First-principles data

[EAM (force field)] Fe2CoNi5 in #10: shear modulus (Hill average) = 66.84 GPa, Young's modulus (Hill average) = 176.0 GPa, highest zone-centre vibration of the computed cell = 311.5 cm⁻¹, energy of mixing from Co3Ni5 and Fe3Ni5 in the P2/m structure = -0.523 meV/atom, Poisson's ratio (Hill average) = 0.317, longitudinal speed of sound in a polycrystal = 5.360 km/s
[DFT (LDA)] Sn2As2Te5 in P-3m1: shear modulus (Hill average) = 29.79 GPa, Young's modulus (Hill average) = 73.34 GPa, elastic constant C11 = 97.54 GPa, elastic constant C12 = 23.93 GPa, elastic constant C13 = 31.90 GPa
[MACE-MPA-0 (machine-learned potential)] Mg2Sn3PbAs4 in #6: shear modulus (Hill average) = 18.07 GPa, Young's modulus (Hill average) = 46.86 GPa, highest zone-centre vibration of the computed cell = 179.3 cm⁻¹, energy of mixing from MgSn2As2 and MgPb2As2 in the R-3m structure = 3.333 meV/atom, Poisson's ratio (Hill average) = 0.297, longitudinal speed of sound in a polycrystal = 3.232 km/s
[SevenNet-0 (machine-learned potential)] Sn3AsO4F3 in #146: shear modulus (Hill average) = 9.38 GPa, Young's modulus (Hill average) = 20.99 GPa, elastic constant C11 = 17.20 GPa, elastic constant C12 = 0.91 GPa, elastic constant C13 = 2.77 GPa, elastic constant C33 = 43.65 GPa
[MACE-MPA-0 (machine-learned potential)] ordered Ga0.25Al0.75P0.75Sb0.25 in #156: shear modulus (Hill average) = 35.68 GPa, Young's modulus (Hill average) = 92.74 GPa, elastic constant C11 = 121.0 GPa, elastic constant C12 = 55.83 GPa, elastic constant C13 = 47.65 GPa, elastic constant C33 = 151.5 GPa
[PET-OMat-S (machine-learned potential)] PdIn2 in #140: shear modulus (Hill average) = 15.97 GPa, Young's modulus (Hill average) = 44.63 GPa, elastic constant C11 = 91.41 GPa, elastic constant C12 = 72.15 GPa, elastic constant C13 = 58.54 GPa, elastic constant C33 = 93.74 GPa
[PET-OMat-S (machine-learned potential)] ordered Ba0.5Sr0.5ZnIn in #164: shear modulus (Hill average) = 15.88 GPa, Young's modulus (Hill average) = 40.31 GPa, elastic constant C11 = 64.60 GPa, elastic constant C12 = 20.97 GPa, elastic constant C13 = 17.60 GPa, elastic constant C33 = 33.97 GPa
[DFT-PBEsol] ordered Cd0.5Zn0.5O in #115: shear modulus (Hill average) = 24.75 GPa, Young's modulus (Hill average) = 69.59 GPa, elastic constant C11 = 170.4 GPa, elastic constant C12 = 78.68 GPa, elastic constant C13 = 116.5 GPa, elastic constant C33 = 148.7 GPa
[PET-OMat-S (machine-learned potential)] LiTaIrGa in #216: shear modulus (Hill average) = 84.90 GPa, Young's modulus (Hill average) = 220.6 GPa, elastic constant C11 = 245.3 GPa, elastic constant C12 = 151.6 GPa, elastic constant C44 = 126.3 GPa, Poisson's ratio (Hill average) = 0.299
[MACE-MPA-0 (machine-learned potential)] VNb3 in P4/mmm: shear modulus (Hill average) = 14.57 GPa, Young's modulus (Hill average) = 42.40 GPa, elastic constant C11 = 185.0 GPa, elastic constant C12 = 175.3 GPa, elastic constant C13 = 117.3 GPa, elastic constant C33 = 221.7 GPa
[PET-OMat-S (machine-learned potential)] Hf4Ga3Si5 in Cm: shear modulus (Hill average) = 81.47 GPa, Young's modulus (Hill average) = 198.9 GPa, Poisson's ratio (Hill average) = 0.221, longitudinal speed of sound in a polycrystal = 5.126 km/s, transverse speed of sound in a polycrystal = 3.068 km/s, elastic Debye temperature = 393.1 K
[MACE-MPA-0 (machine-learned potential)] ordered Ga1.5Al1.5NAs2 in #156: shear modulus (Hill average) = 21.64 GPa, Young's modulus (Hill average) = 59.34 GPa, elastic constant C11 = 91.32 GPa, elastic constant C12 = 67.14 GPa, elastic constant C13 = 54.60 GPa, elastic constant C33 = 169.8 GPa
[PET-OMat-S (machine-learned potential)] B2NP in #115: shear modulus (Hill average) = 193.3 GPa, Young's modulus (Hill average) = 448.6 GPa, elastic constant C11 = 474.7 GPa, elastic constant C12 = 50.92 GPa, elastic constant C13 = 112.8 GPa, elastic constant C33 = 483.5 GPa
[SevenNet-l3i5 (machine-learned potential)] ZnSiSe3 in #148: shear modulus (Hill average) = 7.97 GPa, Young's modulus (Hill average) = 21.38 GPa, elastic constant C11 = 93.36 GPa, elastic constant C12 = 59.19 GPa, elastic constant C13 = 2.92 GPa, elastic constant C33 = 9.05 GPa
[PET-MAD-S 1.6 (machine-learned potential)] Hf2Ta2CN3 in #47: shear modulus (Hill average) = 120.0 GPa, Young's modulus (Hill average) = 309.4 GPa, Poisson's ratio (Hill average) = 0.290, longitudinal speed of sound in a polycrystal = 5.356 km/s, transverse speed of sound in a polycrystal = 2.915 km/s, elastic Debye temperature = 430.6 K
[MACE-MPA-0 (machine-learned potential)] Y3CuAl3Sn2 in #189: shear modulus (Hill average) = 37.22 GPa, Young's modulus (Hill average) = 94.85 GPa, elastic constant C11 = 104.1 GPa, elastic constant C12 = 54.47 GPa, elastic constant C13 = 47.71 GPa, elastic constant C33 = 123.0 GPa
[DFT-PBEsol] Hg3S2Se in #157: shear modulus (Hill average) = 14.90 GPa, Young's modulus (Hill average) = 41.08 GPa, elastic constant C11 = 77.54 GPa, elastic constant C12 = 49.58 GPa, elastic constant C13 = 41.26 GPa, elastic constant C33 = 89.46 GPa
[MACE-MPA-0 (machine-learned potential)] MgRh2Al in P4/mmm: shear modulus (Hill average) = 85.47 GPa, Young's modulus (Hill average) = 214.2 GPa, elastic constant C11 = 263.6 GPa, elastic constant C12 = 91.00 GPa, elastic constant C13 = 94.23 GPa, elastic constant C33 = 217.4 GPa
[DFT-PBEsol] ordered In0.4Ga0.2Al0.4Sb in #44: shear modulus (Hill average) = 25.56 GPa, Young's modulus (Hill average) = 65.25 GPa, Poisson's ratio (Hill average) = 0.276, Vickers hardness (empirical estimate) = 3.860 GPa, longitudinal speed of sound in a polycrystal = 4.013 km/s
[MACE-MPA-0 (machine-learned potential)] LaCuGaAl2 in #44: shear modulus (Hill average) = 47.61 GPa, Young's modulus (Hill average) = 118.1 GPa, Poisson's ratio (Hill average) = 0.240, longitudinal speed of sound in a polycrystal = 5.023 km/s, transverse speed of sound in a polycrystal = 2.938 km/s, elastic Debye temperature = 359.5 K
[PET-OMAD-S (machine-learned potential)] rocksalt yttrium arsenide in #225: shear modulus (Hill average) = 49.66 GPa, Young's modulus (Hill average) = 125.1 GPa, elastic constant C11 = 197.2 GPa, elastic constant C12 = 31.52 GPa, elastic constant C44 = 34.79 GPa, highest zone-centre vibration of the computed cell = 196.8 cm⁻¹
[SevenNet-l3i5 (machine-learned potential)] BeZnGe2Bi4 in #82: shear modulus (Hill average) = 8.38 GPa, Young's modulus (Hill average) = 23.48 GPa, elastic constant C11 = 47.27 GPa, elastic constant C12 = 35.20 GPa, elastic constant C13 = 34.59 GPa, elastic constant C33 = 51.14 GPa
[MACE-MPA-0 (machine-learned potential)] K2SeSO8 in P1: shear modulus (Hill average) = 7.55 GPa, Young's modulus (Hill average) = 19.76 GPa, highest zone-centre vibration of the computed cell = 1169 cm⁻¹, energy of mixing from KSO4 and KSeO4 in the P-1 structure = 2.159 meV/atom, Poisson's ratio (Hill average) = 0.309, longitudinal speed of sound in a polycrystal = 3.307 km/s
[SevenNet-0 (machine-learned potential)] Ba2ZnSbO6 in #225: shear modulus (Hill average) = 30.81 GPa, Young's modulus (Hill average) = 83.98 GPa, elastic constant C11 = 116.6 GPa, elastic constant C12 = 94.74 GPa, elastic constant C44 = 59.75 GPa, Poisson's ratio (Hill average) = 0.363